the (001) m-hafnium oxide surface (7.8 Å thick layer) was studied in PET-OMAD-S (machine-learned potential), where its specific surface energy equals 1.52 J m⁻². the (11-20) ordered Mg0.5Zn0.5Se surface (space group R3m) (12.2 Å thick layer) was studied in LDA (remark: doubtful: it includes the strain energy of another functional's geometry), where its specific surface energy equals 0.52 J m⁻².